First-principles data

ZnAu3GaSe4 (P21) by r2SCAN+rVV10 -> volume 24.0 Å³ per atom
Co2ZrGe (Fm-3m) by DFT (r2SCAN) -> density 8.51 g/cm³, energy above competing phases 87 meV/atom, cohesive energy 5.18 eV/atom, states at Fermi level 0.18 per eV per atom